First-principles data

Formula & Symmetry & Case & Functional & Result \\
\hline
NaTaO3 & Cmcm & (100) surface, 3.6 Å film & CHGNet 0.3.0 (machine-learned potential) & E$_{surf}$ 0.42 J/m^2 \\
In$_{4}$Mn$_{3}$Ni$_{8}$Re & Pm$\bar{3}$m & - & SevenNet-l3i5 (machine-learned potential) & bulk modulus B$_{0}$ 142 GPa \\